Calculated properties

crystal	symmetry	system	functional	remark	true shear stress at a shear strain of 1.4% [GPa]	true shear stress at a shear strain of 3.5% [GPa]	true shear stress at a shear strain of 7% [GPa]	true shear stress at a shear strain of 8.8% [GPa]	true shear stress at a shear strain of 9.6% [GPa]	true shear stress at a shear strain of 10.5% [GPa]
stannic sulfide	P-3m1	1T polytype, shear on the (0001) plane along [1-100], all other stress components relaxed	optB88-vdW	the indices depend on the axes' setting, which may be turned 180° about c from the usual one	0.13	0.28	0.40	0.42	0.41	0.40